Simulation summary

PBEsol+SOC predicts that Ir3Pd [Pmmn] (on the lattice of Co3Pd) has a N(E) within ~0.2 eV of EF of 1.108 states/eV per atom.
LDA+SOC predicts that Sr2FeIr4Ge3 (strontium iron iridium germanide) [P-4m2] (uniaxial strain ε = -1.5% along [110]) has a N(E) within ~0.2 eV of EF of 0.653 states/eV per atom, a largest local spin magnetic moment μ_spin of 2.482 μ_B and a largest magnitude of the atomic orbital moment μL of 0.093 μ_B.
r2SCAN-L predicts that CrFe2Al intermetallic [F-43m] has a N(E) within ~0.2 eV of EF of 1.002 states/eV per atom, an average Fermi velocity of 1.357 10⁵ m/s, a degree of spin polarisation around EF of 53.14 % and a largest local spin magnetic moment μ_spin of 2.488 μ_B.
OFR2 predicts that GaCu2Ag intermetallic [P4/mmm] has a N(E) within ~0.2 eV of EF of 0.281 states/eV per atom and an average Fermi velocity of 10.52 10⁵ m/s.
AM05 gives Al2CoIr2FeMn2 [P-4m2] a N(E) within ~0.2 eV of EF of 0.733 states/eV per atom, a degree of spin polarisation around EF of 94.90 % and a largest local spin magnetic moment μ_spin of 2.822 μ_B.
PBEsol+SOC predicts that CrCu2ZnN [P4/mmm] has a N(E) within ~0.2 eV of EF of 0.503 states/eV per atom, a largest local spin magnetic moment μ_spin of 1.410 μ_B and a largest magnitude of the atomic orbital moment μL of 0.011 μ_B.
PBEsol gives LaCdAg3Si2 (lanthanum cadmium silver silicide) [Amm2] (remark: doubtful: the k-mesh, or the interpolation on it, may be too coarse) a N(E) within ~0.2 eV of EF of 0.331 states/eV per atom.
HSE06 predicts that Au7Mn2 intermetallic [P-31m] (remark: not the ground state) has a N(E) within ~0.2 eV of EF of 0.270 states/eV per atom, a degree of spin polarisation around EF of -20.06 % and a largest local spin magnetic moment μ_spin of 4.509 μ_B.
PBEsol+SOC gives NpPd2Si2 (neptunium palladium silicide) [I4/mmm] (+3.6% biaxial strain in (110), no Poisson relaxation) (remark: not the ground state) a N(E) within ~0.2 eV of EF of 1.557 states/eV per atom, a largest local spin magnetic moment μ_spin of 3.216 μ_B and a largest magnitude of the atomic orbital moment μL of 3.297 μ_B.
PBEsol gives RhIn3 intermetallic [Cmcm] a N(E) within ~0.2 eV of EF of 0.348 states/eV per atom and a total-energy difference E − E_P42/mnm of 24.21 meV/atom.
SOGGA gives PdPt2AgO6 [Cmmm] a N(E) within ~0.2 eV of EF of 0.365 states/eV per atom.
r2SCAN+SOC gives LaRuPbSi (lanthanum ruthenium lead silicide) [P21/m] (uniaxial strain ε = +1% along [010]) a N(E) within ~0.2 eV of EF of 0.380 states/eV per atom.
r2SCAN gives V5Co intermetallic [Cmmm] a N(E) within ~0.2 eV of EF of 0.867 states/eV per atom.
r2SCAN gives ZrFe2B4 [Immm] a N(E) within ~0.2 eV of EF of 0.587 states/eV per atom, a degree of spin polarisation around EF of -61.21 % and a largest local spin magnetic moment μ_spin of 1.670 μ_B.
HSE12s predicts that AuCd2SnBi intermetallic [P3m1] has a N(E) within ~0.2 eV of EF of 0.447 states/eV per atom.
r2SCAN gives Ba2Cu4Zn3Ga [P-4m2] a N(E) within ~0.2 eV of EF of 0.444 states/eV per atom.